First-principles data

crystal, space group, case, functional, remark, result
ZrVS4, "P-6m2, #187", on the lattice of ZrMoS4, r2SCAN, doubtful, N(E) within ~0.2 eV of EF 0.126 states/eV per atom; spin polarisation near the Fermi level 29.63 %
Pt3TeSe5, "P31m, #157", -1.5% uniaxial strain along [11-20], LDA, -, N(E) within ~0.2 eV of EF 0.294 states/eV per atom
rock-salt ZrN, Fm-3m, +2% uniaxial strain along [110], PBEsol, -, N(E) within ~0.2 eV of EF 0.326 states/eV per atom; average vF 10.20 10⁵ m/s; E_strain 4.380 meV atom⁻¹; uniaxial stress σ (positive in tension) 6.612 GPa
MoTi2Cr2N5, "R3m, #160", on the lattice of ZrTi2Cr2N5, PBE, -, N(E) within ~0.2 eV of EF 0.391 states/eV per atom; spin polarisation near the Fermi level -26.84 %; highest spin magnetic moment among all atomic sites 2.488 Bohr magnetons
CoPd2Au2Cu, Pm, "+2% biaxial strain in the (001) plane, other dimensions held", PBEsol, -, N(E) within ~0.2 eV of EF 1.023 states/eV per atom; spin polarisation near the Fermi level -65.42 %; highest spin magnetic moment among all atomic sites 2.037 Bohr magnetons
CoNi2, "P-3m1, #164", -, r²SCAN+rVV10, -, N(E) within ~0.2 eV of EF 1.010 states/eV per atom; average vF 3.583 10⁵ m/s; spin polarisation near the Fermi level -72.81 %; highest spin magnetic moment among all atomic sites 1.916 Bohr magnetons
W3TiSi5, "Cm, #8", -, PBEsol, -, N(E) within ~0.2 eV of EF 0.396 states/eV per atom
LiMgGa2Ge2, "P3m1, #156", -, AM05, -, N(E) within ~0.2 eV of EF 0.290 states/eV per atom